First-principles data

compound	space group	case	functional	remark	result
a free-standing (001) film of 6 cation layers cut from monoclinic (P21/c) HfO2	-	2×1 cell, bare, doped with 1 N for O and 1 F for O per 53 Å² cell, dopants in the middle layers	one-shot HSE06 on r2SCAN+rVV10 orbitals and geometries	not checked against measurements	solution energy (taking up HF and NH3 and giving off H2O) 1.870 eV per N
RhAl (rhodium aluminide)	Pm-3m, cubic	randomly placed Ni atoms on Rh sites, 11.8 defects per 100 lattice sites, i.e. 24% of the Rh sublattice	DFT-PBEsol	-	typical distance from Ni to the nearest Ni 3.01 Å; typical distance from Ni to the nearest Rh 2.92 Å; typical distance from Ni to the nearest Al 2.51 Å; typical distance from Rh to the nearest Rh 2.94 Å; typical distance from Rh to the nearest Al 2.55 Å; typical distance from Al to the nearest Al 2.90 Å
amorphous In-Ga-Zn oxide (In:Ga:Zn = 1:3:6)	-	O atom (bonded to 2 In and 2 Zn; 3.59 Å from the defect) at interstitial H (charge -1; as H on metal; nearest metals Zn at 1.6 Å, In at 2.2 Å, Zn at 2.6 Å, Ga at 2.7 Å and Ga at 3.1 Å)	LAK on r2SCAN geometries	such values missed their lab check; a learned potential made the glass; usually not the lowest form at this charge; includes a lasting rearrangement of the glass	quadrupole coupling C_Q of ¹⁷O -3.10 MHz
sodium interstitial in amorphous Ru46W28N26	-	relaxed from the largest voids, site-averaged	DFT-r2SCAN	a learned potential made the glass	Bader charge of Na (at rest) 0.79 e; Bader volume of Na (at rest) 6.5 Å³; magnetic moment of Na (at rest) 0 μB; distance from Na to its nearest atom (at rest) 2.21 Å
1T-hafnium disulfide	P-3m1, trigonal	barium incorporated on the hafnium sublattice	r2SCAN+rVV10	a lower state may be missing	unpaired electrons (charge -1) 1; unpaired electrons (charge -2) 0.0; local moment on the Ba atom (charge -1, in its PAW sphere) 0.03 μB
(110) surface of molybdenum with a 2×1 superstructure of oxygen in threefold hollows at half-monolayer coverage	-	surface Mo atom (bonded to H, 2 O and 10 Mo; 1.1 Å below the adsorbate-free surface's top heavy atom) beside reacted SiH2(NEt2)2 (split into C8H21N2Si (on O) and H (on Mo)), θ = 0.55 nm⁻²	RPBE ΔSCF on r2SCAN+rVV10 geometries	its lab check passed, but had no case like this; other products may be lower	core-level Mo 3d5/2 binding energy (from the Fermi level, calibrated to one measured line) 228.13 eV; core-level Mo 3d5/2 binding-energy shift (relative to the substrate's own line) 0.23 eV
IrSi (iridium monosilicide)	Pnma, orthorhombic	I trapped at a vacancy of Ir, iodine with 6 Si and 4 Ir in its coordination shell	DFT-r2SCAN	-	shortest I-Si distance 2.55 Å; shortest I-Ir distance 2.61 Å; distance of I from the nearest ideal Ir site (a vacated one) 0.36 Å
silicon monovacancy near the interface of SiO2 with the (111) face of silicon	-	1.9 Å on the Si side of interface 1, site bonded to 4 Si atoms	TASK	one site in one model; a metastable level in HSE06; a nearby site is lower; a lower state of another sort isn't counted; the same calculation in HSE06 missed its lab check	transition level above valence band of Si (0/-1) 0.97 eV
hydroxyl-covered anatase TiO2(001) with a terminal OH density of 4.7 × 10¹⁴ cm⁻²	-	Al atom (in C2H6Al; bonded to 2 C, and to 2 O of the surface) of the adsorbed product of the step O-H* + AlMe3 → O-AlMe2* + CH4, θ = 0.78 nm⁻²	HSE06 ΔSCF on r2SCAN+rVV10 geometries	not checked against measurements; the real surface's full reconstruction is left out; the product may have lower forms	core-level Al 2p3/2 binding-energy shift (relative to Al bonded to 3 C in gaseous AlMe3) -1.20 eV
surface reaction Al(CH3)2Cl* → Al(CH3)2* + Cl* on aluminum-terminated Al3Ta(110) precovered with 3.6 N(CH3)2/nm²	-	surface cell area 1.4 nm²	harmonic transition-state theory on rev-vdW-DF2	this method missed its lab check on clean surfaces' barriers; the layer rearranges into a higher form than its reference, and a lower one may exist; may be too fast, as any rise to the separated fragments isn't counted	log10 of the forward rate constant in s⁻¹ (200 °C) 7.4; log10 of the forward rate constant in s⁻¹ (300 °C) 8.5; log10 of the forward rate constant in s⁻¹ (400 °C) 9.3; log10 of the reaction probability per collision from the gas (300 °C, if the layer doesn't block it) -5.5
surface obtained by adding 7.1 F atoms per nm² to bare W(110)	-	recoil ejection of WF2 from the surface, kick along the outward normal to the group WF2 as a whole with ligands that it shared with its neighbours, which has 10 W-W and 3 F-W bonds to the surface and whose W lies 1.55 Å below the highest atom, 0.85 nm² cell at 0 K	r2SCAN+rVV10 on r2SCAN geometries	the same calculation in r2SCAN missed its lab check on differences between elements' cohesive energies	frozen-atom removal energy (to take neutral WF2 far away with every atom frozen) 13.13 eV
β-silicon nitride	-	niobium incorporated on the silicon sublattice, charge state +1	r2SCAN + T-matrix	not checked against measurements; the defect's scattering is probably a little low; a charged defect's resonance can depend on the cell's size; this method makes the pure crystal's conductivity far too high	lowest resonant phonon-scattering frequency (sharp or broad, from the scattering phase shifts) 4.5 THz
MoSi2 (molybdenum disilicide)	I4/mmm, tetragonal	vacancy-mediated iridium diffusion, Ir_Si + V_Si start, lowest-energy pair with Ir on the Mo site, rich limits from the elemental phases or spontaneous vacancy formation, competing phases ignored	RPBE on r2SCAN geometries	the same calculation in r2SCAN missed its lab check; may not be converged with the cell's size; an upper bound; diffusion in real samples may be far faster	activation energy of diffusion with equilibrium vacancies (Mo-rich) 1.53 eV; activation energy of diffusion with equilibrium vacancies (Si-rich) 2.22 eV
the reaction AlH3Cl* → AlH3* + Cl* on Al/Cu-terminated η2-CuAl(001) (axes b < c < a)	-	-	RPBE//rev-vdW-DF2	this method puts whole depositions too far uphill	reaction energy (each species adsorbed separately) 0.20 eV
low-density amorphous structure of InGaZnO4 at 4.75 grams per cubic centimetre	-	O atom (bonded to 1 In, 1 Ga and 1 Zn; 3.40 Å from the defect) at two interstitial H from a split H2 (charge 0; as one H on metal and a hydroxyl; the metals nearest to either H are In at 1.7 Å, Zn at 2.4 Å, Zn at 2.4 Å, In at 2.8 Å and Zn at 3.4 Å)	DFT-r2SCAN	such values missed their lab check; a learned potential made the glass; the structure isn't a minimum in HSE06	quadrupole coupling C_Q of ¹⁷O 4.32 MHz; field-gradient asymmetry η 0.75
Zr on Si's site near the interface of Hf0.5Zr0.5O2/SiO2 on Si(001)	-	0.6 Å into the amorphous Hf0.5Zr0.5O2 from interface 3, the second interface of SiO2 with Hf0.5Zr0.5O2, at a site bonded to 4 O, Fermi level at the VBM of Si, against hcp Zr and Si	HISS	one site in one model; a hybrid's energy for a metal is a doubtful reference; not checked against measurements	formation energy (charge 0) -0.49 eV
quartz (silica)	P3221, trigonal	arsenic incorporated on the silicon sublattice adjacent to carbon incorporated on the oxygen sublattice, total spin moment of 1 μB in the 0 charge state and 0 μB in the -1 charge state	HISS	it has rearranged away from the named sites; such values missed their lab check	vertical emission energy if radiative (electron capture at charge 0) 1.64 eV; vertical photoionization energy (electron release from charge -1) 4.18 eV; vertical emission energy if radiative (hole capture at charge -1) 4.79 eV; vertical photoionization energy (hole release from charge 0) 7.33 eV
the reaction H2O2* → 2 OH* on Ir(111) precovered with 7.8 CO per nm²	-	1.03 nm² cell	rev-vdW-DF2	this method missed its lab check on clean surfaces' barriers; the layer rearranges into a higher form than its reference, and a lower one may exist	activation barrier from the adsorbed reactant 0.07 eV; reverse activation barrier from the separately adsorbed products 2.23 eV
intermediate in the aqueous oxidation of the Ge-Si bond of GeH2(OH)-SiH3 (a cluster model of SiGe) by H2O2 with HF	-	3 further explicit waters, etchant at 1 mol/L, its parts already together, multistep oxidation; at this point: with the bond whole	B3LYP-D4/C-PCM	-	Ge-Si distance (bond to the leaving group) 2.708 Å
amorphous HfO2 on amorphous In3GaZn2O8	-	O atom (bonded to 3 Hf at 2.00 to 2.10 Å; 2.3 Å from the defect's centre; 3.2 Å into the amorphous HfO2 from the interface) at an O vacancy (charge +2; 5.5 Å into the amorphous HfO2 from the interface) in a stack	PBEsol ΔSCF on HSE06 geometries	atoms' shifts narrowly missed their lab check; one small model of the interface; includes a wider rearrangement of the stack; atoms move off their sites; not converged with the cell's size	core-level O 1s binding-energy shift (relative to the same atom without the defect) 0.37 eV; initial-state part of the O 1s shift (relative to the same atom without the defect) 0.35 eV
amorphous Ga-Zn oxide (Ga:Zn = 5:1)	-	O atom (neighbours Ga at 1.89 Å (which has 3 O), Ga at 1.98 Å (5 O), Ga at 2.06 Å (5 O); 3.02 Å from the defect) at an O vacancy (charge 0; the missing O was bonded to 3 Ga and 1 Zn; nearest metals Ga at 1.4 Å, Ga at 1.8 Å, Zn at 2.6 Å, Ga at 2.8 Å and Ga at 3.5 Å)	r2SCAN with a full core hole	such values missed their lab check; a learned potential made the glass; includes a lasting rearrangement of the glass	shift of the onset of the O K-edge absorption (relative to the same atom without the defect) -0.40 eV; shift of the centroid of the O K-edge absorption (relative to the same atom without the defect) -0.13 eV
baddeleyite (zirconia)	-	niobium incorporated on the zirconium sublattice adjacent to silicon incorporated on the zirconium sublattice, charge -1, spin 1, about C1 symmetry, nucleus: Zr with 7 O at 2.07 to 2.26 Å, 3.45 Å from the atom with the most spin	r2SCAN on HSE06 geometries	-	net spin on the atom (in its Voronoi cell) 0.010 electrons
diamond cubic Si	Fd-3m	Se on Si's site next to a vacancy of Si, in its lowest form at each charge	DFT-HSE06	-	change in formation energy at a hydrostatic volume change of -1.5% (charge +1, Fermi level at the valence band top) -118 meV; change in formation energy at a hydrostatic volume change of +1.5% (charge +1, Fermi level at the valence band top) 92 meV; change in formation energy at -2% biaxial strain in the (001) plane in the most favourable orientation (charge +1, Fermi level at the valence band top) -386 meV; change in formation energy at +2% biaxial strain in the (001) plane in the most favourable orientation (charge +1, Fermi level at the valence band top) 175 meV; change in formation energy at -1% strain under uniaxial stress along [110] in the most favourable orientation (charge +1, Fermi level at the valence band top) -140 meV; change in formation energy at +1% strain under uniaxial stress along [110] in the most favourable orientation (charge +1, Fermi level at the valence band top) 11 meV
hydroxylated bixbyite Y2O3(111), with 3.1 bridging OH per nm²	-	etch step *Y + *OH + HF(g) + H2O(g) → *Y-F + H2O(g) + H2O(g) (HF turning OH into H2O, with H2O as the proton's relay), 1.94 nm² surface cell	HSE06-D3(BJ)//r2SCAN+rVV10	not checked against measurements; a higher saddle may lie on the way; a lower path may exist	overall barrier (largest rise from any state to a later one, desorption included) 1.86 eV